alpha-Al2O3 (space group R-3c), Ga–Mg defect pair (GaAl–MgAl), charge +2, spin 3/2, about C1 symmetry, nucleus: Al with 6 O at 1.83 to 2.00 Å, 2.0 Å from the atom with the most spin | HSE06 | quadrupole coupling eQVzz/h of ²⁷Al 6.02 MHz | field-gradient asymmetry η 0.02 | net spin on the atom (in its Voronoi cell) -0.016 electrons | net s spin on the atom (in its PAW sphere) -0.005 electrons | net p spin on the atom (in its PAW sphere) -0.009 electrons | net d spin on the atom (in its PAW sphere) -0.004 electrons
wurtzite AlN, C–Y defect pair (CN–YAl), charge 0, spin 1/2, about C3v symmetry, nucleus: Al with 4 N at 1.89 to 1.95 Å, 7.15 Å from the atom with the most spin | HSE06 | quadrupole coupling eQVzz/h of ²⁷Al 3.77 MHz | field-gradient asymmetry η 0.00 | net spin on the atom (in its Voronoi cell) 0.001 electrons | net p spin on the atom (in its PAW sphere) 0.001 electrons